First-principles data

Calculations on the (100) facet of BaRu<sub>2</sub>Ge<sub>2</sub> in Fddd, No. 70 (9.5 Å thick film) with HSE06 hybrid DFT (remark: doubtful: it includes the strain energy of another functional's geometry) yield a specific surface energy of 1.40 J/m^2. Calculations on the (110) facet of NbPdGa in I4mm, No. 107 (8.2 Å thick film) with PET-MAD-S 1.6 (machine-learned potential) yield a specific surface energy of 1.89 J/m^2. With rev-vdW-DF2, we obtain for the (010) surface of AgCuO2 in P21/c (6.5 Å film) (remark: doubtful: it includes the strain energy of another functional's geometry) a specific surface energy of 1.37 J/m^2. Calculations on the (001) facet of Ti<sub>5</sub>MnPt<sub>6</sub> in Immm, No. 71 (11.8 Å thick film) with r2SCAN+rVV10 (remark: doubtful: it includes the strain energy of another functional's geometry) yield a specific surface energy of 2.58 J/m^2. With r2SCAN meta-GGA, we obtain for the (10-10) facet of La<sub>2</sub>PtAs<sub>2</sub> in P6<sub>3</sub>/mmc, No. 194 (15.0 Å thick film) a specific surface energy of 1.30 J/m^2. With GGA-PBEsol, we obtain for the (10-11) facet of V<sub>3</sub>Mn<sub>2</sub>Al<sub>2</sub> in R-3m, No. 166 (10.6 Å thick film) a specific surface energy of 3.22 J/m^2. Calculations on the (110) surface of LiAlTe2 in I-42d (20.2 Å film) with HISS (remark: doubtful: it includes the strain energy of another functional's geometry) yield a specific surface energy of 0.40 J/m^2. Calculations on the (11-20) facet of TiRhZn in P-3m1, No. 164 (8.7 Å thick film) with GGA-PBEsol yield a specific surface energy of 1.83 J/m^2. With HSE06 hybrid DFT, we obtain for the (110) facet of In<sub>2</sub>GeTe in I-42d, No. 122 (9.0 Å thick film) a specific surface energy of 0.41 J/m^2. With AM05, we obtain for the (110) facet of HgZnSSe in P222<sub>1</sub>, No. 17 (12.2 Å thick film) a specific surface energy of 0.27 J/m^2. With HISS, we obtain for the (11-20) facet of AgCuAl<sub>4</sub> in P3m1, No. 156 (7.1 Å thick film) (remark: doubtful: it includes the strain energy of another functional's geometry) a specific surface energy of 1.05 J/m^2. Calculations on the (10-10) facet of Hf<sub>6</sub>GaSb<sub>2</sub> in P-62m, No. 189 (19.4 Å thick film) with r2SCAN+D3(BJ)-ATM yield a specific surface energy of 1.93 J/m^2. With MACE-MPA-0 (machine-learned potential), we obtain for the (100) facet of ScIn<sub>4</sub>N<sub>5</sub> in I4/m, No. 87 (7.3 Å thick film) (remark: doubtful: the cells may differ in a second way, such as a distortion that only some of them made, so their differences needn't come from the stated change) a specific surface energy of 0.72 J/m^2. Calculations on the (010) surface of Sr2YSbO6 in P21/c (5.9 Å film) with r2SCAN meta-GGA yield a specific surface energy of 1.31 J/m^2. With r2SCAN meta-GGA, we obtain for the (101) facet of YZr<sub>4</sub>Ru<sub>5</sub> in P4/mmm, No. 123 (9.6 Å thick film) a specific surface energy of 2.49 J/m^2. With GGA-PBEsol, we obtain for the (001) surface of V3Ru in Cmcm (6.3 Å film) a specific surface energy of 3.18 J/m^2. Calculations on the (101) surface of AgAl3 in P4/nmm (11.3 Å film) with GGA-PBEsol yield a specific surface energy of 1.00 J/m^2. With GGA-PBEsol, we obtain for the (100) facet of HgTlCl in P4/nmm, No. 129 (8.7 Å thick film) a specific surface energy of 0.21 J/m^2. Calculations on the (001) surface of Ti2BN in Cmcm (6.0 Å film) with r2SCAN meta-GGA yield a specific surface energy of 2.98 J/m^2. Calculations on the (001) facet of Ba<sub>5</sub>Sb<sub>4</sub> in Cmce, No. 64 (18.0 Å thick film) with SCAN+rVV10 (remark: doubtful: it includes the strain energy of another functional's geometry) yield a specific surface energy of 0.50 J/m^2. With MACE-MPA-0 (machine-learned potential), we obtain for the (100) facet of Ga<sub>5</sub>N<sub>2</sub>P<sub>3</sub> in Imm2, No. 44 (5.4 Å thick film) a specific surface energy of 0.68 J/m^2. With optPBE-vdW, we obtain for the (100) surface of In5P3Sb2 in C2 (19.4 Å film) (remark: doubtful: it includes the strain energy of another functional's geometry) a specific surface energy of 0.67 J/m^2. With r2SCAN meta-GGA, we obtain for the (100) facet of ZrCo<sub>2</sub>P<sub>2</sub> in I4/mmm, No. 139 (3.7 Å thick film) (remark: doubtful: it includes the strain energy of another functional's geometry) a specific surface energy of 1.91 J/m^2. With r2SCAN meta-GGA, we obtain for the (11-20) surface of YVN2 in P63/mmc (6.1 Å film) a specific surface energy of 1.87 J/m^2. Calculations on the (10-10) surface of LaNi2Ga in P63/mmc (14.4 Å film) with GGA-PBEsol yield a specific surface energy of 1.76 J/m^2. With r2SCAN+SOC, we obtain for the (11-20) surface of La2Pd2SiAs in P-6m2 (4.3 Å film) (remark: doubtful: it includes the strain energy of another functional's geometry) a specific surface energy of 1.24 J/m^2. Calculations on the (100) facet of MgZn<sub>3</sub>O<sub>4</sub> in C2/m, No. 12 (11.0 Å thick film) with r2SCAN meta-GGA yield a specific surface energy of 0.79 J/m^2. With vdW-DF3-opt1, we obtain for the (110) facet of Y<sub>5</sub>Zn in P4/mmm, No. 123 (10.0 Å thick film) (remark: doubtful: it includes the strain energy of another functional's geometry) a specific surface energy of 1.11 J/m^2. With GGA-PBEsol, we obtain for the (110) facet of NiCu<sub>2</sub>Zn<sub>3</sub> in P4/mmm, No. 123 (7.6 Å thick film) a specific surface energy of 1.61 J/m^2. Calculations on the (001) surface of Rh3Ni4 in I4/mmm (12.2 Å film) with r2SCAN+rVV10 (remark: doubtful: it includes the strain energy of another functional's geometry) yield a specific surface energy of 2.77 J/m^2. Calculations on the (010) facet of CsPdBr<sub>3</sub> in C2/m, No. 12 (16.1 Å thick film) with HSE06 hybrid DFT yield a specific surface energy of 0.04 J/m^2. Calculations on the (010) facet of Ba<sub>2</sub>TiS<sub>3</sub>Se in Immm, No. 71 (12.2 Å thick film) with r2SCAN meta-GGA yield a specific surface energy of 0.45 J/m^2.